Task: estimate the B3LYP-D4/C-PCM with 12 explicit outer waters result for aqueous [BF2(OH)(H2O)] (tetrahedral, singlet).
Answer: av. B–F bond distance 1.423 Å, average boron–hydroxide bond distance 1.416 Å, average B–Ow bond distance 1.514 Å, number of H-bonds donated by the solute to the outer waters 3 and hydrogen-bond number NHB (donor: outer waters, acceptor: solute) 3